First-principles data

r2SCAN meta-GGA predicts that CePtGa3 (I4mm, tetragonal) has an electronic DOS at the Fermi energy of 0.63 per eV per atom.
r2SCAN meta-GGA predicts that CaGa2Al (Pnma) has an unsigned quadrupole coupling constant (QCC) of Al of 4.19 MHz and a highest zero-field quadrupole resonance frequency of the Al nuclei of 1.21 MHz.
r2SCAN meta-GGA gives VCoNi6 (Amm2, orthorhombic) a principal EFG component Vzz at the V site of -1.46 ×10²¹ V/m², a quadrupole asymmetry parameter for vanadium of 0.35, an unsigned quadrupole coupling constant (QCC) of V of 1.83 MHz, a highest zero-field quadrupole resonance frequency of the V nuclei of 0.387 MHz, a principal EFG component Vzz at the Co site of 0.75 ×10²¹ V/m² and a quadrupole asymmetry parameter for cobalt of 0.58.
r2SCAN meta-GGA predicts that MoCrNiIr (Pmmm, orthorhombic) has a resistivity × MFP, worst axis of 11.0 ×10⁻¹⁶ Ω m² and a spin polarization of the current of -17 %.
r2SCAN meta-GGA gives Ba12Ag5In (Immm, orthorhombic) a calculated Eg of 0.00 eV.
r2SCAN meta-GGA predicts that Ac2(CN2)NCl (Cmmm, orthorhombic) has a conduction-band effective mass of 1.00 m₀.
r2SCAN+rVV10 predicts that KPd2Te3 (R-3m) has a principal EFG component Vzz at the K site of -0.99 ×10²¹ V/m², a quadrupole asymmetry parameter for potassium of 0.00, an unsigned quadrupole coupling constant (QCC) of K of 1.45 MHz, a highest zero-field quadrupole resonance frequency of the K nuclei of 0.724 MHz, a principal EFG component Vzz at the Te site of -11.8 ×10²¹ V/m² and a quadrupole asymmetry parameter for tellurium of 0.31.
r2SCAN meta-GGA gives BaCu6P2 (P4/mmm) a reflectivity at 450 nm of 37 %, a reflectivity at 550 nm of 45 %, a reflectivity at 633 nm of 46 % and a reflectivity at 650 nm of 45 %.
r2SCAN+rVV10 predicts that CdBrCl2 (P-1, triclinic) has a smallest bromine–bromine separation d_min of 2.29 Å and a dNN(Cd–Cl) of 2.62 Å.
r2SCAN+rVV10 shifted to the HSE06 gap predicts that BaS6 (Pbca, orthorhombic) has a calculated optical absorption onset relative to Eg of 0.09 eV, a direct absorption edge (α = 10 μm⁻¹) of 2.19 eV and an ideal solar cell efficiency η (thickness L = 0.5 μm, direct absorption) of 21.4 %.
r2SCAN meta-GGA predicts that ScCo2B2C (I4/mmm) has an electronic DOS at the Fermi energy of 0.34 per eV per atom.
r2SCAN meta-GGA predicts that Pt4GaAl (Cmcm, orthorhombic) has an ε′(633 nm) of 0.38 and an imaginary permittivity ε″ at 633 nm of 24.